DFT results

crystal  symmetry  case  measured  functional  remark  result
CaPd3V4O12  Im-3  (110) face  -  r2SCAN  -  surface energy γ 0.95 J/m^2
Zn3BeSe4  P-43m  Li atom occupying a Zn lattice site  -  the study of a defect (r2SCAN, against HSE06's band edges, with one trapped carrier's self-interaction removed)  -  dopant defect formation energy with EF at the centre of the gap -0.23 eV
Mn3WO6  R-3  -  -  HSE06, on the structure from r2SCAN+U  -  optical dielectric constant 4.75
Sc6Zr2N  C2/c  (010) face  -  r2SCAN  on (010), nearest to Sc  r2SCAN activation energy for dissociation of adsorbed H2O 0.04 eV
YSc3O6  Ia-3  Pb atom occupying an Y lattice site  -  r2SCAN, against HSE06's band edges  -  EC − ED 2.57 eV; acceptor transition level relative to the valence band maximum 2.84 eV; deepest defect transition level, from the nearer of the VBM and CBM 2.57 eV
CrZr3Se8  R-3m  -  -  r2SCAN+rVV10  the magnetic order is undecided  magnetic moment per atom 0.00 μ_B/atom
Cu3AsSeS3  Cm  -  -  a search for surface states (r2SCAN)  may differ on a face or cut of like energy  calculated energy range of the band gap covered by surface states 0.16 eV
ScGa15Te8Se32  I-4  -  -  HSEsol  -  calculated energy gap 2.19 eV
ScHf4N5  R-3m  -  -  the RPA on the rivals' mixture (on r2SCAN's orbitals)  -  RPA energy relative to competing phases 19 meV per atom
Sr2Ag6In  P-3m1  -  -  r2SCAN  -  mass density 7.46 g/cm³; E_hull (compound itself excluded from the hull) 37 meV per atom; cohesive energy of the solid 2.81 eV/atom; DOS(EF) 0.42 per eV per atom
MnAl2Si  P63/mmc  (10-10) surface  -  r2SCAN  -  surface energy γ 1.46 J/m^2
CaZnOS  P63mc  -  density 3.66 g/cm³ (hexagonal, calculated from lattice parameters)  r2SCAN  -  mass density 3.69 g/cm³; E_hull (compound itself excluded from the hull) 5 meV per atom; cohesive energy of the solid 4.43 eV/atom